Computed values

We ran r2SCAN shifted to the HSE06 gap on RbCaH$_{2}$F [No. 123] and found that its zero-frequency electronic refractive index is 1.60, its high-frequency dielectric constant is 2.57, its real refractive index (589 nm) is 1.63, its long-wavelength refractive-index anisotropy is 0.019, its Δn(589 nm) is 0.024 and its Abbe value is 29.
We ran r2SCAN shifted to the HSE06 gap on the radium magnesium neptunium oxide Ra$_{2}$MgNpO$_{6}$ [No. 225] and found that its zero-frequency electronic refractive index is 2.03, its high-frequency dielectric constant is 4.12, its real refractive index (589 nm) is 2.08, its Abbe value is 31, its direct-transition absorption onset at α = 1 × 10⁴ cm⁻¹ is 4.53 eV and its theoretical onset energy in excess of the band gap E$_{g}$ is 0.55 eV.
We ran r2SCAN+rVV10 shifted to the HSE06 gap on SrCa$_{2}$AsCl$_{3}$ [No. 123] and found that its zero-frequency electronic refractive index is 2.02, its high-frequency dielectric constant is 4.10, its real refractive index (589 nm) is 2.18, its long-wavelength refractive-index anisotropy is 0.033, its Δn(589 nm) is 0.073 and its direct-transition absorption onset at α = 1 × 10⁴ cm⁻¹ is 2.40 eV.
When Cs2Cu3ZrF12 [R-3m] is calculated with r2SCAN shifted to the HSE06 gap, the zero-frequency electronic refractive index is 1.48, the high-frequency dielectric constant is 2.18, the real refractive index (589 nm) is 1.49, the long-wavelength refractive-index anisotropy is 0.072, the Δn(589 nm) is 0.079 and the Abbe value is 63.
When the potassium fluoride K$_{2}$F$_{13}$ [No. 2] is calculated with r2SCAN shifted to the HSE06 gap, the zero-frequency electronic refractive index is 1.53, the high-frequency dielectric constant is 2.36, the real refractive index (589 nm) is 1.58, the long-wavelength refractive-index anisotropy is 0.458, the Δn(589 nm) is 0.524 and the Abbe value is 16.
We ran r2SCAN shifted to the HSE06 gap on the copper zirconium titanium oxide CuZrTiO$_{5}$ [No. 19] and found that its zero-frequency electronic refractive index is 2.15, its high-frequency dielectric constant is 4.60, its real refractive index (589 nm) is 2.20, its long-wavelength refractive-index anisotropy is 0.117, its Δn(589 nm) is 0.138 and its Abbe value is 27.
We ran r2SCAN shifted to the HSE06 gap+SOC on the cesium bismuth beryllium bromide CsBiBe$_{2}$Br$_{8}$ [No. 148] and found that its zero-frequency electronic refractive index is 2.08, its high-frequency dielectric constant is 4.31, its real refractive index (589 nm) is 2.24, its long-wavelength refractive-index anisotropy is 0.027, its Δn(589 nm) is 0.055 and its direct-transition absorption onset at α = 1 × 10⁴ cm⁻¹ is 2.62 eV.
We ran r2SCAN shifted to the HSE06 gap on the sodium silver fluoride NaAg$_{2}$F$_{3}$ [No. 59] and found that its zero-frequency electronic refractive index is 1.76, its high-frequency dielectric constant is 3.09, its real refractive index (589 nm) is 1.81, its long-wavelength refractive-index anisotropy is 0.022, its Δn(589 nm) is 0.029 and its direct-transition absorption onset at α = 1 × 10⁴ cm⁻¹ is 3.40 eV.
We ran r2SCAN+rVV10 shifted to the HSE06 gap on RbTlGeOSeS [No. 12] and found that its zero-frequency electronic refractive index is 2.24, its high-frequency dielectric constant is 5.01, its real refractive index (589 nm) is 2.38, its long-wavelength refractive-index anisotropy is 0.149, its Δn(589 nm) is 0.207 and its Abbe value is 11.
When CsK$_{2}$Bi intermetallic [No. 225] is calculated with r2SCAN+rVV10 shifted to the HSE06 gap, the zero-frequency electronic refractive index is 2.76, the high-frequency dielectric constant is 7.61, the real refractive index (589 nm) is 3.40, the direct-transition absorption onset at α = 1 × 10⁴ cm⁻¹ is 1.11 eV, the theoretical onset energy in excess of the band gap E$_{g}$ is 0.04 eV and the direct-transition absorption onset at α = 10 × 10⁴ cm⁻¹ is 1.80 eV.
When RbInI4 [R3c] is calculated with r2SCAN+rVV10 shifted to the HSE06 gap, the zero-frequency electronic refractive index is 1.96, the high-frequency dielectric constant is 3.84, the real refractive index (589 nm) is 2.04, the long-wavelength refractive-index anisotropy is 0.012, the Δn(589 nm) is 0.018 and the Abbe value is 14.
When the lithium platinum hafnium oxide Li$_{4}$PtHfO$_{6}$ [No. 5] is calculated with r2SCAN shifted to the HSE06 gap, the zero-frequency electronic refractive index is 2.07, the high-frequency dielectric constant is 4.30, the real refractive index (589 nm) is 2.13, the long-wavelength refractive-index anisotropy is 0.094, the Δn(589 nm) is 0.106 and the Abbe value is 28.
We ran r2SCAN shifted to the HSE06 gap+SOC on the lead bismuth selenide Pb$_{3}$Bi$_{2}$Se$_{6}$ [No. 166] and found that its zero-frequency electronic refractive index is 4.84, its high-frequency dielectric constant is 23.4, its real refractive index (589 nm) is 5.01, its long-wavelength refractive-index anisotropy is 0.300, its Δn(589 nm) is 0.120 and its direct-transition absorption onset at α = 1 × 10⁴ cm⁻¹ is 0.43 eV.
When TmBr$_{2}$F [No. 71] is calculated with r2SCAN+rVV10 shifted to the HSE06 gap, the zero-frequency electronic refractive index is 1.78, the high-frequency dielectric constant is 3.17, the real refractive index (589 nm) is 1.81, the long-wavelength refractive-index anisotropy is 0.213, the Δn(589 nm) is 0.236 and the Abbe value is 34.
When the lead vanadium bromide Pb$_{2}$VBr$_{6}$ [No. 148] is calculated with r2SCAN+U+rVV10 shifted to the HSE06 gap, the zero-frequency electronic refractive index is 2.15, the high-frequency dielectric constant is 4.62, the real refractive index (589 nm) is 2.24, the long-wavelength refractive-index anisotropy is 0.042, the Δn(589 nm) is 0.052 and the direct-transition absorption onset at α = 1 × 10⁴ cm⁻¹ is 3.14 eV.
When the bismuth magnesium indium bromide BiMgInBr$_{6}$ [No. 163] is calculated with r2SCAN shifted to the HSE06 gap+SOC, the zero-frequency electronic refractive index is 2.20, the high-frequency dielectric constant is 4.85, the real refractive index (589 nm) is 2.58, the long-wavelength refractive-index anisotropy is 0.028, the Δn(589 nm) is 0.037 and the direct-transition absorption onset at α = 1 × 10⁴ cm⁻¹ is 2.15 eV.
When the sodium rhodium copper hydride Na$_{2}$RhCuH$_{6}$ [No. 164] is calculated with r2SCAN shifted to the HSE06 gap, the zero-frequency electronic refractive index is 2.09, the high-frequency dielectric constant is 4.37, the real refractive index (589 nm) is 2.32, the long-wavelength refractive-index anisotropy is 0.579, the Δn(589 nm) is 0.817 and the direct-transition absorption onset at α = 1 × 10⁴ cm⁻¹ is 2.05 eV.
We ran r2SCAN shifted to the HSE06 gap on BeO [P63/m] and found that its zero-frequency electronic refractive index is 1.60, its high-frequency dielectric constant is 2.55, its real refractive index (589 nm) is 1.60, its long-wavelength refractive-index anisotropy is 0.001, its Δn(589 nm) is 0.001 and its Abbe value is 99. As measured, BeO (P63mc) has an electronic permittivity of 2.95 (square of refractive index) and a size of the birefringence of 0.014 (single crystal). As measured, BeO (hexagonal, P63mc) has a refractive index of 1.719 (293 K).
We ran r2SCAN shifted to the HSE06 gap on KAl$_{3}$Ge$_{2}$O$_{9}$ [No. 194] and found that its zero-frequency electronic refractive index is 1.64, its high-frequency dielectric constant is 2.68, its real refractive index (589 nm) is 1.65, its long-wavelength refractive-index anisotropy is 0.002, its Δn(589 nm) is 0.004 and its Abbe value is 59.
We ran r2SCAN+rVV10 shifted to the HSE06 gap on the potassium promethium terbium selenide K$_{3}$PmTb$_{2}$Se$_{6}$ [No. 12] and found that its zero-frequency electronic refractive index is 2.29, its high-frequency dielectric constant is 5.23, its real refractive index (589 nm) is 2.44, its long-wavelength refractive-index anisotropy is 0.132, its Δn(589 nm) is 0.183 and its Abbe value is 11.
We ran r2SCAN shifted to the HSE06 gap on Ba2InO3Br [P4/nmm] and found that its zero-frequency electronic refractive index is 1.95, its high-frequency dielectric constant is 3.81, its real refractive index (589 nm) is 2.00, its long-wavelength refractive-index anisotropy is 0.007, its Δn(589 nm) is 0.008 and its Abbe value is 28.
We ran r2SCAN+rVV10 shifted to the HSE06 gap on the cesium rubidium plutonium chloride CsRb$_{2}$PuCl$_{8}$ [No. 10] and found that its zero-frequency electronic refractive index is 1.66, its high-frequency dielectric constant is 2.77, its real refractive index (589 nm) is 1.72, its long-wavelength refractive-index anisotropy is 0.151, its Δn(589 nm) is 0.219 and its direct-transition absorption onset at α = 1 × 10⁴ cm⁻¹ is 2.32 eV.
We ran r2SCAN shifted to the HSE06 gap on Gd$_{4}$GeO$_{8}$ [No. 62] and found that its zero-frequency electronic refractive index is 1.95, its high-frequency dielectric constant is 3.82, its real refractive index (589 nm) is 1.99, its long-wavelength refractive-index anisotropy is 0.043, its Δn(589 nm) is 0.047 and its Abbe value is 44. In experiments on Gd4GeO8 (phase not stated), the refractive index is 1.975.
We ran r2SCAN+rVV10 shifted to the HSE06 gap on the magnesium scandium gallium chloride MgScGaCl$_{6}$ [No. 163] and found that its zero-frequency electronic refractive index is 1.86, its high-frequency dielectric constant is 3.47, its real refractive index (589 nm) is 1.91, its long-wavelength refractive-index anisotropy is 0.007, its Δn(589 nm) is 0.012 and its Abbe value is 22.